Simulation summary

crystal	space group	system	theory	remark	solution energy E_sol at solute saturation [eV]	ΔV [Å³ per solute atom]
1T-TiTe2	P-3m1	dilute Si solute	r2SCAN+rVV10	it replaces Ti	0.70	5.9
Ti2AlC MAX phase	-	dilute carbon-site oxygen (OC)	r2SCAN	-	-0.14	-5.1
MoTe2	P21/m	dilute Al solute	r2SCAN+rVV10	it replaces Mo	1.61	8.3
V5S4	#87	isolated Cu impurity	r2SCAN	it replaces S	1.33	1.2